Calculated properties

Sc2VMoC4 (P63/mmc) was studied in DFT (PBEsol), where its density equals 5.56 g/cm^3, its energy above the convex hull of competing phases equals 34 meV per atom and its total DOS at the Fermi energy equals 0.42 per eV per atom. Within DFT (r2SCAN), TiHfPb₂O₆ (R3) is found to have a density of 9.17 g/cm^3, an energy above the convex hull of competing phases of 25 meV per atom and an E_coh per atom of 6.01 eV atom⁻¹. ScCoB2 (Cmcm) was studied in DFT (PBEsol), where its density equals 5.29 g/cm^3, its energy above the convex hull of competing phases equals 47 meV per atom and its total DOS at the Fermi energy equals 0.59 per eV per atom. Within DFT (r2SCAN), CsTaW2N6 (I41/amd) is found to have a density of 5.25 g/cm^3, an energy above the convex hull of competing phases of 52 meV per atom and an E_coh per atom of 6.02 eV atom⁻¹. CuNbW2Te6 (Cmc21) was studied in DFT (r2SCAN), where its density equals 8.58 g/cm^3, its energy above the convex hull of competing phases equals 82 meV per atom and its E_coh per atom equals 4.17 eV atom⁻¹. Within r2SCAN+U, CuRbO (I4/mmm) is found to have a density of 4.20 g/cm^3 and an energy above the convex hull of competing phases of -57 meV per atom. Within DFT (r2SCAN), SnPdTb (Pnma) is found to have a density of 9.62 g/cm^3, an energy above the convex hull of competing phases of 7 meV per atom and a total DOS at the Fermi energy of 0.45 per eV per atom. Within r2SCAN+U, GdFeO3-type TiYO₃ is found to have a density of 5.28 g/cm^3 and an energy above the convex hull of competing phases of -42 meV per atom. Within DFT (r2SCAN), Cu₄AgYO₈ (I4̄) is found to have a density of 6.34 g/cm^3, an energy above the convex hull of competing phases of 10 meV per atom and an E_coh per atom of 4.44 eV atom⁻¹. OsZrTe (F4̄3m) was studied in r2SCAN+rVV10, where its density equals 10.82 g/cm^3, its energy above the convex hull of competing phases equals 195 meV per atom and its E_coh per atom equals 6.24 eV atom⁻¹. Al₃LaN₄ (P3₁21) was studied in DFT (r2SCAN), where its density equals 4.64 g/cm^3 and its E_coh per atom equals 5.72 eV atom⁻¹. Al₂BaSb₂O₇ (R32) was studied in r2SCAN+rVV10, where its density equals 4.46 g/cm^3, its energy above the convex hull of competing phases equals 28 meV per atom and its E_coh per atom equals 5.51 eV atom⁻¹.